| compound | lab value | theory | mean clamped-ion dielectric constant | mean long-wavelength refractive index | refractive index difference n_e − n_o |
|---|---|---|---|---|---|
| CsCl-type AgCl | AgCl (Fm-3m): refractive index 2.01 (at 2000 nm); AgCl (NaCl type, Fm-3m): electronic permittivity 4.01 | DFT-PBEsol | 6.263 | 2.503 | 0.000 |